## gaseous Mo(NtBu)2Me, name: bis(tert-butylimido)(methyl)molybdenum
G0W0@ωB97X-D3(BJ)//ωB97X-D3(BJ) results
remark: not checked against measurements
ionization energy of occupied level 1, counted from the highest, degenerate levels grouped: 7.1 eV
ionization energy of occupied level 2, counted from the highest, degenerate levels grouped: 8.7 eV
ionization energy of occupied level 3, counted from the highest, degenerate levels grouped: 8.7 eV
ionization energy of occupied level 4, counted from the highest, degenerate levels grouped: 8.9 eV
ionization energy of occupied level 5, counted from the highest, degenerate levels grouped: 9.7 eV
ionization energy of occupied level 6, counted from the highest, degenerate levels grouped: 9.9 eV

## gaseous Ru(MeCp)2, name: bis(methylcyclopentadienyl)ruthenium
G0W0@ωB97X-D3(BJ)//ωB97X-D3(BJ) results
remark: not checked against measurements
ionization energy of occupied level 1, counted from the highest, degenerate levels grouped: 7.3 eV
ionization energy of occupied level 2, counted from the highest, degenerate levels grouped: 8.2 eV
ionization energy of occupied level 3, counted from the highest, degenerate levels grouped: 8.5 eV
ionization energy of occupied level 4, counted from the highest, degenerate levels grouped: 9.9 eV
ionization energy of occupied level 5, counted from the highest, degenerate levels grouped: 11.8 eV
ionization energy of occupied level 6, counted from the highest, degenerate levels grouped: 12.3 eV

## gaseous InFCl, name: chlorofluoroindium
G0W0@ωB97X-D3(BJ)//ωB97X-D3(BJ) results
remark: not checked against measurements
ionization energy of occupied level 1, counted from the highest, degenerate levels grouped: 9.6 eV
ionization energy of occupied level 2, counted from the highest, degenerate levels grouped: 11.9 eV
ionization energy of occupied level 3, counted from the highest, degenerate levels grouped: 12.7 eV
ionization energy of occupied level 4, counted from the highest, degenerate levels grouped: 13.4 eV
ionization energy of occupied level 5, counted from the highest, degenerate levels grouped: 13.6 eV
ionization energy of occupied level 6, counted from the highest, degenerate levels grouped: 13.8 eV

## gaseous Zr(CH2SiMe3)Cl3, name: trichloro(trimethylsilylmethyl)zirconium
G0W0@ωB97X-D3(BJ)//ωB97X-D3(BJ) results
remark: not checked against measurements
ionization energy of occupied level 1, counted from the highest, degenerate levels grouped: 9.9 eV
ionization energy of occupied level 2, counted from the highest, degenerate levels grouped: 11.1 eV
ionization energy of occupied level 3, counted from the highest, degenerate levels grouped: 11.7 eV
ionization energy of occupied level 4, counted from the highest, degenerate levels grouped: 11.7 eV
ionization energy of occupied level 5, counted from the highest, degenerate levels grouped: 12.0 eV
ionization energy of occupied level 6, counted from the highest, degenerate levels grouped: 12.5 eV

## gaseous SbOCl3, name: trichlorooxoantimony
G0W0@ωB97X-D3(BJ)//ωB97X-D3(BJ) results
ionization energy of occupied level 1, counted from the highest, degenerate levels grouped: 11.2 eV

## gaseous AuMe(NH3), name: ammine(methyl)gold
G0W0@ωB97X-D3(BJ)//ωB97X-D3(BJ) results
remark: not checked against measurements
ionization energy of occupied level 1, counted from the highest, degenerate levels grouped: 8.3 eV
ionization energy of occupied level 2, counted from the highest, degenerate levels grouped: 9.8 eV
ionization energy of occupied level 3, counted from the highest, degenerate levels grouped: 10.3 eV
ionization energy of occupied level 4, counted from the highest, degenerate levels grouped: 12.9 eV
ionization energy of occupied level 5, counted from the highest, degenerate levels grouped: 14.5 eV
ionization energy of occupied level 6, counted from the highest, degenerate levels grouped: 18.4 eV

## gaseous PMe, name: methylphosphorus
G0W0@ωB97X-D3(BJ)//ωB97X-D3(BJ) results
remark: not checked against measurements
ionization energy of occupied level 1, counted from the highest, degenerate levels grouped: 9.2 eV
ionization energy of occupied level 2, counted from the highest, degenerate levels grouped: 11.0 eV
ionization energy of occupied level 3, counted from the highest, degenerate levels grouped: 11.8 eV
ionization energy of occupied level 4, counted from the highest, degenerate levels grouped: 14.7 eV
ionization energy of occupied level 5, counted from the highest, degenerate levels grouped: 15.1 eV
ionization energy of occupied level 6, counted from the highest, degenerate levels grouped: 16.8 eV

## gaseous Te(vinyl), name: vinyltellurium
G0W0@ωB97X-D3(BJ)//ωB97X-D3(BJ) results
remark: not checked against measurements
ionization energy of occupied level 1, counted from the highest, degenerate levels grouped: 8.0 eV
ionization energy of occupied level 2, counted from the highest, degenerate levels grouped: 8.4 eV
ionization energy of occupied level 3, counted from the highest, degenerate levels grouped: 8.9 eV
ionization energy of occupied level 4, counted from the highest, degenerate levels grouped: 10.9 eV
ionization energy of occupied level 5, counted from the highest, degenerate levels grouped: 11.4 eV
ionization energy of occupied level 6, counted from the highest, degenerate levels grouped: 14.6 eV

## gaseous GeCl2(OH), name: dichloro(hydroxo)germanium
G0W0@ωB97X-D3(BJ)//ωB97X-D3(BJ) results
remark: not checked against measurements
ionization energy of occupied level 1, counted from the highest, degenerate levels grouped: 9.7 eV
ionization energy of occupied level 2, counted from the highest, degenerate levels grouped: 12.1 eV
ionization energy of occupied level 3, counted from the highest, degenerate levels grouped: 12.2 eV
ionization energy of occupied level 4, counted from the highest, degenerate levels grouped: 12.3 eV
ionization energy of occupied level 5, counted from the highest, degenerate levels grouped: 12.4 eV
ionization energy of occupied level 6, counted from the highest, degenerate levels grouped: 12.7 eV

## gaseous V(NEtMe)4, name: tetrakis(ethylmethylamido)vanadium
G0W0@ωB97X-D3(BJ)//ωB97X-D3(BJ) results
remark: not checked against measurements
ionization energy of occupied level 1, counted from the highest, degenerate levels grouped: 7.2 eV
ionization energy of occupied level 2, counted from the highest, degenerate levels grouped: 7.6 eV
ionization energy of occupied level 3, counted from the highest, degenerate levels grouped: 7.8 eV
ionization energy of occupied level 4, counted from the highest, degenerate levels grouped: 8.1 eV
ionization energy of occupied level 5, counted from the highest, degenerate levels grouped: 8.9 eV
ionization energy of occupied level 6, counted from the highest, degenerate levels grouped: 10.6 eV

## gaseous W(CO)2(NO), name: dicarbonyl(nitrosyl)tungsten
G0W0@ωB97X-D3(BJ)//ωB97X-D3(BJ) results
remark: not checked against measurements
ionization energy of occupied level 1, counted from the highest, degenerate levels grouped: 7.0 eV
ionization energy of occupied level 2, counted from the highest, degenerate levels grouped: 8.3 eV
ionization energy of occupied level 3, counted from the highest, degenerate levels grouped: 8.7 eV
ionization energy of occupied level 4, counted from the highest, degenerate levels grouped: 9.1 eV
ionization energy of occupied level 5, counted from the highest, degenerate levels grouped: 14.5 eV
ionization energy of occupied level 6, counted from the highest, degenerate levels grouped: 15.0 eV

## gaseous NCl, name: nitrogen monochloride
G0W0@ωB97X-D3(BJ)//ωB97X-D3(BJ) results
remark: not checked against measurements
ionization energy of occupied level 1, counted from the highest, degenerate levels grouped: 11.2 eV
ionization energy of occupied level 2, counted from the highest, degenerate levels grouped: 14.0 eV
ionization energy of occupied level 3, counted from the highest, degenerate levels grouped: 14.2 eV
ionization energy of occupied level 4, counted from the highest, degenerate levels grouped: 15.6 eV
ionization energy of occupied level 5, counted from the highest, degenerate levels grouped: 15.7 eV
ionization energy of occupied level 6, counted from the highest, degenerate levels grouped: 21.2 eV

## gaseous CoF, name: cobalt monofluoride
G0W0@ωB97X-D3(BJ)//ωB97X-D3(BJ) results
remark: not checked against measurements; a ground state's spin is unsure; spin-contaminated
ionization energy of occupied level 1, counted from the highest, degenerate levels grouped: 8.0 eV
ionization energy of occupied level 2, counted from the highest, degenerate levels grouped: 9.6 eV
ionization energy of occupied level 3, counted from the highest, degenerate levels grouped: 10.5 eV
ionization energy of occupied level 4, counted from the highest, degenerate levels grouped: 11.1 eV
ionization energy of occupied level 5, counted from the highest, degenerate levels grouped: 11.9 eV
ionization energy of occupied level 6, counted from the highest, degenerate levels grouped: 12.8 eV

## gaseous Rh(EtCp)(C2H4)2, name: (ethylcyclopentadienyl)bis(ethylene)rhodium
G0W0@ωB97X-D3(BJ)//ωB97X-D3(BJ) results
remark: not checked against measurements
ionization energy of occupied level 1, counted from the highest, degenerate levels grouped: 7.2 eV
ionization energy of occupied level 2, counted from the highest, degenerate levels grouped: 7.9 eV
ionization energy of occupied level 3, counted from the highest, degenerate levels grouped: 8.4 eV
ionization energy of occupied level 4, counted from the highest, degenerate levels grouped: 8.7 eV
ionization energy of occupied level 5, counted from the highest, degenerate levels grouped: 8.9 eV
ionization energy of occupied level 6, counted from the highest, degenerate levels grouped: 10.0 eV

## gaseous In(O)H, name: hydridooxoindium
G0W0@ωB97X-D3(BJ)//ωB97X-D3(BJ) results
ionization energy of occupied level 1, counted from the highest, degenerate levels grouped: 9.4 eV

## gaseous OiPr, name: isopropoxyl radical
G0W0@ωB97X-D3(BJ)//ωB97X-D3(BJ) results
remark: not checked against measurements
ionization energy of occupied level 1, counted from the highest, degenerate levels grouped: 10.4 eV
ionization energy of occupied level 2, counted from the highest, degenerate levels grouped: 11.0 eV
ionization energy of occupied level 3, counted from the highest, degenerate levels grouped: 11.7 eV
ionization energy of occupied level 4, counted from the highest, degenerate levels grouped: 13.0 eV
ionization energy of occupied level 5, counted from the highest, degenerate levels grouped: 13.5 eV
ionization energy of occupied level 6, counted from the highest, degenerate levels grouped: 13.7 eV

## gaseous VOCl3, name: trichlorooxovanadium
G0W0@ωB97X-D3(BJ)//ωB97X-D3(BJ) results
remark: not checked against measurements
ionization energy of occupied level 1, counted from the highest, degenerate levels grouped: 12.0 eV
ionization energy of occupied level 2, counted from the highest, degenerate levels grouped: 12.1 eV
ionization energy of occupied level 3, counted from the highest, degenerate levels grouped: 12.9 eV
ionization energy of occupied level 4, counted from the highest, degenerate levels grouped: 13.2 eV
ionization energy of occupied level 5, counted from the highest, degenerate levels grouped: 13.9 eV
ionization energy of occupied level 6, counted from the highest, degenerate levels grouped: 14.2 eV

## gaseous NbCl5(AsH3), name: (arsine)pentachloroniobium
G0W0@ωB97X-D3(BJ)//ωB97X-D3(BJ) results
remark: not checked against measurements
ionization energy of occupied level 1, counted from the highest, degenerate levels grouped: 10.5 eV
ionization energy of occupied level 2, counted from the highest, degenerate levels grouped: 10.7 eV
ionization energy of occupied level 3, counted from the highest, degenerate levels grouped: 11.4 eV
ionization energy of occupied level 4, counted from the highest, degenerate levels grouped: 12.7 eV
ionization energy of occupied level 5, counted from the highest, degenerate levels grouped: 13.1 eV
ionization energy of occupied level 6, counted from the highest, degenerate levels grouped: 13.6 eV

## gaseous Se(vinyl), name: vinylselenium
G0W0@ωB97X-D3(BJ)//ωB97X-D3(BJ) results
remark: not checked against measurements
ionization energy of occupied level 1, counted from the highest, degenerate levels grouped: 8.7 eV
ionization energy of occupied level 2, counted from the highest, degenerate levels grouped: 9.1 eV
ionization energy of occupied level 3, counted from the highest, degenerate levels grouped: 9.5 eV
ionization energy of occupied level 4, counted from the highest, degenerate levels grouped: 11.2 eV
ionization energy of occupied level 5, counted from the highest, degenerate levels grouped: 12.0 eV
ionization energy of occupied level 6, counted from the highest, degenerate levels grouped: 12.3 eV

## gaseous ZrF(NMe2)2, name: bis(dimethylamido)fluorozirconium
G0W0@ωB97X-D3(BJ)//ωB97X-D3(BJ) results
remark: not checked against measurements
ionization energy of occupied level 1, counted from the highest, degenerate levels grouped: 6.0 eV
ionization energy of occupied level 2, counted from the highest, degenerate levels grouped: 8.5 eV
ionization energy of occupied level 3, counted from the highest, degenerate levels grouped: 8.8 eV
ionization energy of occupied level 4, counted from the highest, degenerate levels grouped: 11.1 eV
ionization energy of occupied level 5, counted from the highest, degenerate levels grouped: 11.3 eV
ionization energy of occupied level 6, counted from the highest, degenerate levels grouped: 13.0 eV

## gaseous PS, name: phosphorus monosulfide
G0W0@ωB97X-D3(BJ)//ωB97X-D3(BJ) results
remark: not checked against measurements
ionization energy of occupied level 1, counted from the highest, degenerate levels grouped: 8.1 eV
ionization energy of occupied level 2, counted from the highest, degenerate levels grouped: 11.0 eV
ionization energy of occupied level 3, counted from the highest, degenerate levels grouped: 11.7 eV
ionization energy of occupied level 4, counted from the highest, degenerate levels grouped: 12.0 eV
ionization energy of occupied level 5, counted from the highest, degenerate levels grouped: 12.1 eV
ionization energy of occupied level 6, counted from the highest, degenerate levels grouped: 12.4 eV

## gaseous SnCl4(thf), name: tetrachloro(tetrahydrofuran)tin
G0W0@ωB97X-D3(BJ)//ωB97X-D3(BJ) results
ionization energy of occupied level 1, counted from the highest, degenerate levels grouped: 11.2 eV

## gaseous GeH2(SMe2), name: (dimethyl sulfide)dihydridogermanium
G0W0@ωB97X-D3(BJ)//ωB97X-D3(BJ) results
ionization energy of occupied level 1, counted from the highest, degenerate levels grouped: 7.9 eV
ionization energy of occupied level 2, counted from the highest, degenerate levels grouped: 10.2 eV
ionization energy of occupied level 3, counted from the highest, degenerate levels grouped: 10.5 eV
ionization energy of occupied level 4, counted from the highest, degenerate levels grouped: 12.5 eV
ionization energy of occupied level 5, counted from the highest, degenerate levels grouped: 13.7 eV
ionization energy of occupied level 6, counted from the highest, degenerate levels grouped: 15.2 eV

## gaseous SnMe3(OH), name: hydroxotrimethyltin
G0W0@ωB97X-D3(BJ)//ωB97X-D3(BJ) results
ionization energy of occupied level 1, counted from the highest, degenerate levels grouped: 10.0 eV

## gaseous MoO2FCl, name: chlorofluorodioxomolybdenum
G0W0@ωB97X-D3(BJ)//ωB97X-D3(BJ) results
remark: not checked against measurements
ionization energy of occupied level 1, counted from the highest, degenerate levels grouped: 12.5 eV
ionization energy of occupied level 2, counted from the highest, degenerate levels grouped: 12.7 eV
ionization energy of occupied level 3, counted from the highest, degenerate levels grouped: 12.8 eV
ionization energy of occupied level 4, counted from the highest, degenerate levels grouped: 13.4 eV
ionization energy of occupied level 5, counted from the highest, degenerate levels grouped: 14.0 eV
ionization energy of occupied level 6, counted from the highest, degenerate levels grouped: 14.4 eV

## gaseous Ru(iPrCp), name: (isopropylcyclopentadienyl)ruthenium
G0W0@ωB97X-D3(BJ)//ωB97X-D3(BJ) results
remark: not checked against measurements
ionization energy of occupied level 1, counted from the highest, degenerate levels grouped: 5.4 eV
ionization energy of occupied level 2, counted from the highest, degenerate levels grouped: 6.6 eV
ionization energy of occupied level 3, counted from the highest, degenerate levels grouped: 7.0 eV
ionization energy of occupied level 4, counted from the highest, degenerate levels grouped: 7.1 eV
ionization energy of occupied level 5, counted from the highest, degenerate levels grouped: 7.4 eV
ionization energy of occupied level 6, counted from the highest, degenerate levels grouped: 9.1 eV

## gaseous CuCp(SMe2), name: (cyclopentadienyl)(dimethyl sulfide)copper
G0W0@ωB97X-D3(BJ)//ωB97X-D3(BJ) results
remark: not checked against measurements
ionization energy of occupied level 1, counted from the highest, degenerate levels grouped: 7.0 eV
ionization energy of occupied level 2, counted from the highest, degenerate levels grouped: 8.7 eV
ionization energy of occupied level 3, counted from the highest, degenerate levels grouped: 9.1 eV
ionization energy of occupied level 4, counted from the highest, degenerate levels grouped: 9.3 eV
ionization energy of occupied level 5, counted from the highest, degenerate levels grouped: 9.5 eV
ionization energy of occupied level 6, counted from the highest, degenerate levels grouped: 10.6 eV

## gaseous Ta(NEtMe)3, name: tris(ethylmethylamido)tantalum
G0W0@ωB97X-D3(BJ)//ωB97X-D3(BJ) results
remark: not checked against measurements
ionization energy of occupied level 1, counted from the highest, degenerate levels grouped: 4.9 eV
ionization energy of occupied level 2, counted from the highest, degenerate levels grouped: 8.1 eV
ionization energy of occupied level 3, counted from the highest, degenerate levels grouped: 8.6 eV
ionization energy of occupied level 4, counted from the highest, degenerate levels grouped: 11.2 eV
ionization energy of occupied level 5, counted from the highest, degenerate levels grouped: 11.6 eV
ionization energy of occupied level 6, counted from the highest, degenerate levels grouped: 12.5 eV

## gaseous Rh(CO)2, name: dicarbonylrhodium
G0W0@ωB97X-D3(BJ)//ωB97X-D3(BJ) results
remark: not checked against measurements
ionization energy of occupied level 1, counted from the highest, degenerate levels grouped: 8.0 eV
ionization energy of occupied level 2, counted from the highest, degenerate levels grouped: 8.4 eV
ionization energy of occupied level 3, counted from the highest, degenerate levels grouped: 9.0 eV
ionization energy of occupied level 4, counted from the highest, degenerate levels grouped: 9.3 eV
ionization energy of occupied level 5, counted from the highest, degenerate levels grouped: 9.8 eV
ionization energy of occupied level 6, counted from the highest, degenerate levels grouped: 10.1 eV

## gaseous Nb(NtBu), name: (tert-butylimido)niobium
G0W0@ωB97X-D3(BJ)//ωB97X-D3(BJ) results
remark: not checked against measurements
ionization energy of occupied level 1, counted from the highest, degenerate levels grouped: 6.5 eV
ionization energy of occupied level 2, counted from the highest, degenerate levels grouped: 6.6 eV
ionization energy of occupied level 3, counted from the highest, degenerate levels grouped: 9.0 eV
ionization energy of occupied level 4, counted from the highest, degenerate levels grouped: 11.9 eV
ionization energy of occupied level 5, counted from the highest, degenerate levels grouped: 11.9 eV
ionization energy of occupied level 6, counted from the highest, degenerate levels grouped: 12.8 eV

## gaseous Ti(OtBu), name: (tert-butoxo)titanium
G0W0@ωB97X-D3(BJ)//ωB97X-D3(BJ) results
remark: not checked against measurements; a ground state's spin is unsure
ionization energy of occupied level 1, counted from the highest, degenerate levels grouped: 6.0 eV
ionization energy of occupied level 2, counted from the highest, degenerate levels grouped: 6.6 eV
ionization energy of occupied level 3, counted from the highest, degenerate levels grouped: 8.1 eV
ionization energy of occupied level 4, counted from the highest, degenerate levels grouped: 10.6 eV
ionization energy of occupied level 5, counted from the highest, degenerate levels grouped: 12.7 eV
ionization energy of occupied level 6, counted from the highest, degenerate levels grouped: 13.2 eV

## gaseous MoO(acac)2, name: bis(acetylacetonato)oxomolybdenum
G0W0@ωB97X-D3(BJ)//ωB97X-D3(BJ) results
remark: not checked against measurements
ionization energy of occupied level 1, counted from the highest, degenerate levels grouped: 6.1 eV
ionization energy of occupied level 2, counted from the highest, degenerate levels grouped: 8.8 eV
ionization energy of occupied level 3, counted from the highest, degenerate levels grouped: 9.0 eV
ionization energy of occupied level 4, counted from the highest, degenerate levels grouped: 10.0 eV
ionization energy of occupied level 5, counted from the highest, degenerate levels grouped: 10.4 eV
ionization energy of occupied level 6, counted from the highest, degenerate levels grouped: 10.7 eV